We ran r²SCAN on AuGeAs$_{2}$ (C2/m) (at 20 GPa) and found that its average DOS within approximately ±0.2 eV of the Fermi level is 0.300 states/eV per atom. When ZrNbRuC (P-6m2) is calculated with r²SCAN, the average DOS within approximately ±0.2 eV of the Fermi level is 0.582 states/eV per atom.